| compound | symmetry | case | functional | electron work function [eV] |
|---|---|---|---|---|
| monoclinic Sc3SiSe2 | C2/c, monoclinic | (010) face, d_slab = 5.7 Å | HSE | 3.9 |